Computed values

1. clean AlN(10-10), reaction N2H4(g) → N2H3* + H* (dissociative adsorption; N2H3 goes to the Al atom and H to the N atom) at two top atoms that face each other across a trough (bare Al and bare N), 1.23 nm² cell: r2SCAN+rVV10 (remark: charges from the smooth valence density) Bader charge on the reacting Al atom in the transition state 2.40 e, Bader charge on the reacting H atom in the transition state 0.50 e
2. fluorinated α-Al₂O₃(0001), θ(F) = 10.2 nm⁻², top Al atom (originally bonded to 3 F and 3 O) carrying 2 OCH3 (the surface has 2 F fewer), reconstructed surface, 1.37 nm² cell: r2SCAN+rVV10 (remark: the surface has many rebuilt forms, and lower ones may exist) outward displacement of the Al atom 0.06 angstrom
3. amorphous In-Ga-Zn oxide (In:Ga:Zn = 2:3:1), Ga atom (neighbours O at 1.86, 1.86, 1.91 and 2.11 Å; H at 1.63 Å; nearest metal Zn at 2.97 Å; 1.63 Å from the defect) at an O vacancy holding one H (charge -1; as H on metal; the missing O was bonded to 1 In, 2 Ga and 1 Zn; nearest metals Ga at 1.6 Å, Ga at 1.8 Å, Zn at 2.5 Å, In at 2.8 Å and Ga at 3.3 Å): r2SCAN (remark: not checked against measurements; a learned potential made the glass; metals trap two of the electrons, and in HSE06 such forms are almost never as stable as charge +1; without the cell's charged background, about 0.2 eV higher per unit of positive charge; with the core hole its sign may differ) initial-state ΔBE(Ga 1s) vs. the Ga mean in the defect-free film -0.42 eV, initial-state ΔBE(Ga 1s) vs. the same atom without the defect -0.42 eV
4. reaction Al(CH3)(Cp)* → Al(CH3)* + (Cp)* on Al-terminated D023-ZrAl3(110): r2SCAN+rVV10//rev-vdW-DF2 (remark: the same calculation in rev-vdW-DF2 missed its lab check; no saddle, as the path falls straight to the products; the top lies below the separated reactants or products) activation energy along the proposed path, from the adsorbed reactant -0.08 eV
5. CuAu-I GaAlAs₂, interstitial Co, ordered alloy: HSE06 (remark: a lower state may be missing; a further charge may be stable; this method missed its lab check) q_max (stable charge states) 1 e, lower end of the stable charge-state range 0.00 e
6. reaction of adsorbed CH₃OH with adsorbed Cl to give adsorbed CH₃O and adsorbed HCl on Mo(110) pre-covered with 8.9 Cl atoms per nm², supercell area of 1.12 nm²: harmonic transition-state theory on optB88-vdW//rev-vdW-DF2 (remark: the same calculation in rev-vdW-DF2 missed its lab check on clean surfaces' barriers; the saddle has no imaginary mode on a rigid slab) log10 k_fwd (s⁻¹ per site, unit coverages) at 200 °C 3.6, log10 k_fwd (s⁻¹ per site, unit coverages) at 300 °C 4.6, log10 k_fwd (s⁻¹ per site, unit coverages) at 400 °C 5.3
7. tetragonal BTO (BaTiO₃) (space group #99), (101) cleavage, perovskite-type, tetragonal, separated at a 0.05 Å plane spacing with O outermost on both halves: r2SCAN+rVV10 on r2SCAN geometries (remark: not checked against measurements; in r2SCAN the structure is unstable, or nearly so, even before it's strained) ideal cleavage strength (rigid separation, estimated at the opening where the r2SCAN stress peaks) 25.4 GPa
8. amorphous In-Zn oxide (In:Zn = 5:1), O atom (bonded to 3 In; 3.39 Å from the defect) at an O vacancy (charge +2; the missing O was bonded to 1 In and 2 Zn; nearest metals Zn at 2.0 Å, Zn at 2.1 Å, In at 2.3 Å, Zn at 3.2 Å and In at 3.6 Å): r2SCAN (remark: not checked against measurements; a learned potential made the glass; without the cell's charged background, about 0.2 eV higher per unit of positive charge; with the core hole its sign may differ) initial-state ΔBE(O 1s) vs. the O mean in the defect-free film -0.11 eV, initial-state ΔBE(O 1s) vs. the same atom without the defect 0.22 eV